First-principles data

When C4H4ON2S [P-1, no. 2] is calculated with HSE06, the computed smallest direct band-gap energy E_g,dir is 4.13 eV and the computed E_g (with SOC) is 3.99 eV.

When NaScSn2Cl8 [P2/m] is calculated with HSE06, the computed smallest direct band-gap energy E_g,dir is 3.57 eV, the computed E_g (with SOC) is 3.48 eV and the computed SOC-corrected minimum direct gap is 3.53 eV.